Computed values

PBEsol run on rhombohedral indium gallium aluminum phosphide (In2Ga2AlP5) (R3m) finished: mean electron mass = 0.10 electron masses
MGGAC run on cubic cesium tin hydride (Cs2SnH6) (Fm-3m) finished: mean electron mass = 0.44 electron masses